| compound | space group | case | method | remark | conduction-band effective mass [m_0] | observed |
|---|---|---|---|---|---|---|
| LaTeCl | P4/nmm, tetragonal | - | DFT-r2SCAN | - | 0.44 | - |
| HfWO$_{5}$ | Pm, monoclinic | +2.4% shear strain between [010] and [001] | DFT-PBEsol | - | 0.62 | - |
| B3PAs2 | Imm2 | - | GLLB-SC | doubtful | 0.30 | - |
| Hf$_{2}$TiO$_{6}$ | I4/mmm, tetragonal | at 4 GPa | DFT-PBEsol | doubtful | 1.34 | - |
| PbZnO$_{2}$ | P4/nmm, tetragonal | +1% biaxial strain in the (001) plane | DFT-r2SCAN | - | 0.29 | - |
| Tl2Y2S3O | Pm | - | DFT-PBEsol | - | 0.65 | - |
| Bi$_{2}$S$_{3}$ (bismuth(III) sulfide) | - | nanosheet, +3% uniaxial strain along a shortest lattice vector | DFT-PBEsol | - | 0.14 | - |
| wurtzite aluminum antimonide | - | +2.25% biaxial strain in the (0001) plane, other dimensions held | DFT (LDA) | - | 0.14 | unstrained AlSb (F-43m): electron mass 0.3 m_e (optical) |